r2SCAN+SOC predicts that TlMgYCl6 [P312] has a harmonic average of the effective mass of holes over crystal directions of 0.830 m₀.
PBEsol predicts that ordered Ba0.25Sr0.5Ca0.25Te [P2/m, monoclinic] has a harmonic average of the effective mass of holes over crystal directions of 0.358 m₀, an arithmetic mean of the Voigt and Reuss shear moduli of 21.03 GPa, a VRH-averaged elastic modulus E of 52.73 GPa, a Poisson's ratio (Hill) of 0.254 and a polycrystalline longitudinal sound velocity of 3.596 km/s.
r2SCAN predicts that ordered SrS0.8Te0.2 [I4/m, tetragonal] has a harmonic average of the effective mass of holes over crystal directions of 0.552 m₀ and a largest normal-mode wavenumber at the simulation cell's Brillouin-zone center of 235.6 cm⁻¹.
PBEsol predicts that LuScO3 (lutetium scandate) [P2_1/m, monoclinic] has a harmonic average of the effective mass of holes over crystal directions of 1.015 m₀.
TM gives K2MgZnSTe2 [Cm, monoclinic] (remark: doubtful) a harmonic average of the effective mass of holes over crystal directions of 0.555 m₀.
HLE16 predicts that Ba2LaAuO6 [Fm-3m, cubic] (remark: doubtful) has a harmonic average of the effective mass of holes over crystal directions of 2.340 m₀.
r2SCAN gives LaSc2LuO6 [P3m1, trigonal] a harmonic average of the effective mass of holes over crystal directions of 1.487 m₀.
HSE06 gives Pt2Cl5F3 [Cm, monoclinic] (remark: doubtful) a harmonic average of the effective mass of holes over crystal directions of 2.217 m₀.